## hydroxylated (-111) face of monoclinic-phase ZrO2 bearing 4.5 bridging OH groups per square nanometer, surface O atom (bonded to H, and to C of the adsorbate; 1.3 Å above the adsorbate-free surface's top heavy atom) beside reacted CF2 (split into CHFO (with OH from the slab, on Zr) and F (on Zr)), surface concentration Γ = 0.75 nm⁻²
r2SCAN ΔSCF on r2SCAN+rVV10 geometries results
remark: its lab check passed, but had no case like this; other products may be lower
initial-state part of the O 1s shift (relative to the substrate's own line): 4.19 eV

## elementary step SiCl2F* → SiCl2* + F* on the Si-terminated ZrSi2(021) surface, axes c < a < b
RPBE//rev-vdW-DF2 results
activation barrier from the adsorbed reactant: 1.15 eV